First-principles data

## Al12Ga6Ag (R-3)
DFT-r2SCAN results
interband contribution to ε2 at 0.5 eV: 307
interband contribution to ε2 at 0.75 eV: 185
interband contribution to ε2 at 1 eV: 115
interband contribution to ε2 at 1.25 eV: 77
interband contribution to ε2 at 1.5 eV: 52
interband contribution to ε2 at 2 eV: 25

## ordered RbYTe0.5Se1.5 (P3m1)
r²SCAN+rVV10 results
principal component of the electric field gradient at the tellurium site: 3.24 ×10²¹ V/m²
electric field gradient asymmetry η at the tellurium nucleus: 0.00

## Cu2PtSc5 (I4/mcm)
DFT-r2SCAN results
interband contribution to ε2 at 3 eV: 8.3
interband contribution to ε2 at 5 eV: 7.3

## Ni7Ge3 (C2/m)
DFT-r2SCAN results
incompressibility: 192 GPa

## VNpF6 (Fm-3m)
r²SCAN+U shifted to the HSE06 gap results
refractive index extrapolated to infinite wavelength: 2.06
electronic dielectric constant: 4.26
n(589 nm): 1.09
direct absorption onset at α = 1 μm⁻¹: 1.06 eV
theoretical excess of the optical onset over the energy gap: 0.03 eV
direct absorption onset at α = 10 μm⁻¹: 1.08 eV

## CsCl-type PtSc
DFT-r2SCAN results
unscreened Drude ħω_p: 7.45 eV
lowest-energy plasmon: 2.63 eV
transparency window width above the plasmon energy: 0.00 eV
Q_LSP (−ε′/ε″) at 633 nm: 0.98
solar absorptivity of the opaque material: 34 %
luminous transmittance of a 10 nm thick film: 56 %

## MnTeSe (F-43m)
DFT-r2SCAN results
avg. Bader charge (Mn): 1.01 e
avg. Bader charge (Te): -0.29 e
avg. Bader charge (Se): -0.71 e

## AlZnZr (P-6m2)
DFT-r2SCAN results
real permittivity ε′ at 633 nm: 3.9
imaginary relative permittivity (2nk) at 633 nm: 19